formula; space group; case; theory; remark; electron band mass [m_0]
lead hafnium tin oxide (Pb₂HfSnO₆); No. 99; at the lattice parameters of Pb₂TiSnO₆; GGA-PBEsol; -; 0.31
anhydrite (CaSO4); Cmcm; +0.5% biaxial strain in the (100) plane; GGA-PBEsol; -; 0.52
Ti5Pt5Ge3Si2; R3m; +2.4% biaxial strain in the (0001) plane, other dimensions held; GGA-PBEsol; -; 0.57
LiAgF4; P21/c; at 5 GPa; PBE+D3; doubtful; 5.01